formula & symmetry & case & method & remark & RPBE adsorption energy of H [eV] \\
\hline
Zr3ON & R-3, No. 148 & (0001) surface plane & RPBE & - & -0.88 \\
BaOsGa3 & Pm-3m, No. 221 & (100) surface plane, slab: large & RPBE & - & -0.53 \\
Li3Ga2 & R-3m, No. 166 & (0001) surface plane & RPBE & - & -0.66 \\
Ti3Pb & P63/mmc, No. 194 & (10-10) surface plane & RPBE & relaxed again into space group Cmcm & -0.95 \\